Q: What does HSE06 hybrid DFT give for an Ag substitutional on Ge (AgGe) in zinc-blende Ge0.5Si0.5 (space group F-43m, #216) (ordered model, charge -1) (remark: rough, as its electronic state depends on the k-points; the force constants are rough)?
A: The longitudinal force constant ΦL(Ag–Si) for the 4 Si atoms nearest to Ag is 5.7 eV/Å².